Simulation summary

| Formula | Space group | Functional | Electric field gradient V_zz at Pd [×10²¹ V/m²] | EFG asymmetry (Pd) | Pd NQCC (absolute value) [MHz] | Highest NQR transition frequency for Pd [MHz] |
|---|---|---|---|---|---|---|
| Ti3Ir2Pd | P4/mmm, No. 123 | r2SCAN | 4.04 | 0.00 | 64.4 | 19.3 |